DFT results

- Ba<sub>2</sub>SnSbTe<sub>5</sub> (Cmc2<sub>1</sub>, No. 36): r²SCAN+rVV10 partial DOS of Ba 5d states at E<sub>F</sub> per eV and Ba atom 0.081, partial DOS of Sn 5s states at E<sub>F</sub> per eV and Sn atom 0.34, partial DOS of Sn 5p states at E<sub>F</sub> per eV and Sn atom 0.093, partial DOS of Sb 5s states at E<sub>F</sub> per eV and Sb atom 0.011, partial DOS of Sb 5p states at E<sub>F</sub> per eV and Sb atom 0.43, partial DOS of Te 5s states at E<sub>F</sub> per eV and Te atom 0.019
- Pd<sub>3</sub>Pt<sub>2</sub>Au (P4/mmm, No. 123): DFT-r2SCAN partial DOS of Pd 4d states at E<sub>F</sub> per eV and Pd atom 1.29, partial DOS of Pt 5d states at E<sub>F</sub> per eV and Pt atom 1.60, partial DOS of Au 5d states at E<sub>F</sub> per eV and Au atom 0.22
- Sc<sub>5</sub>Mg<sub>2</sub>Pd<sub>2</sub>Ga (P4/mbm, No. 127): DFT-r2SCAN partial DOS of Sc 3d states at E<sub>F</sub> per eV and Sc atom 1.14, partial DOS of Pd 4d states at E<sub>F</sub> per eV and Pd atom 0.059, partial DOS of Ga 4s states at E<sub>F</sub> per eV and Ga atom 0.016, partial DOS of Ga 4p states at E<sub>F</sub> per eV and Ga atom 0.39
- Hf<sub>2</sub>ZrTiN (P4/mmm, No. 123): DFT-r2SCAN partial DOS of Hf 5d states at E<sub>F</sub> per eV and Hf atom 0.39, partial DOS of Zr 4d states at E<sub>F</sub> per eV and Zr atom 0.43, partial DOS of Ti 3d states at E<sub>F</sub> per eV and Ti atom 1.05, partial DOS of N 2p states at E<sub>F</sub> per eV and N atom 0.026
- Sc<sub>3</sub>Au<sub>2</sub>Al<sub>4</sub> (C2/m, No. 12): DFT-r2SCAN partial DOS of Sc 3d states at E<sub>F</sub> per eV and Sc atom 1.04, partial DOS of Au 5d states at E<sub>F</sub> per eV and Au atom 0.12, partial DOS of Al 3p states at E<sub>F</sub> per eV and Al atom 0.26
- Y8IrPd2 (C2/m): DFT-r2SCAN partial DOS of Y 4d states at E<sub>F</sub> per eV and Y atom 0.90, partial DOS of Ir 5d states at E<sub>F</sub> per eV and Ir atom 0.19, partial DOS of Pd 4d states at E<sub>F</sub> per eV and Pd atom 0.17
- Sr<sub>3</sub>In<sub>4</sub>Sn<sub>2</sub> (C2/m, No. 12): DFT-r2SCAN partial DOS of Sr 4d states at E<sub>F</sub> per eV and Sr atom 0.20, partial DOS of In 5s states at E<sub>F</sub> per eV and In atom 0.054, partial DOS of In 5p states at E<sub>F</sub> per eV and In atom 0.16, partial DOS of Sn 5s states at E<sub>F</sub> per eV and Sn atom 0.043, partial DOS of Sn 5p states at E<sub>F</sub> per eV and Sn atom 0.11
- TiPt<sub>2</sub>Zn<sub>2</sub> (C2/m, No. 12): DFT-r2SCAN partial DOS of Ti 3d states at E<sub>F</sub> per eV and Ti atom 1.16, partial DOS of Pt 5d states at E<sub>F</sub> per eV and Pt atom 0.22, partial DOS of Zn 3d states at E<sub>F</sub> per eV and Zn atom 0.011